| crystal | space group | method | largest lasting moment of a d shell in the paramagnet [μB] | largest instantaneous moment of a d shell [μB] | mass enhancement of the quasiparticles |
|---|---|---|---|---|---|
| HfZrV2Se8 | P2/m | PBEsol+DMFT | 0.988 | 2.008 | 1.894 |